Calculated properties

formula	space group	case	functional	result
In4Ni2Sc5	Pbam	-	DFT (PBE)	largest spin moment on one atom 0.010 μB
TiZrBr3Cl3	P31m	+1% (0001) biaxial strain	PBE+D3(BJ)	net moment 0.04 μB per atom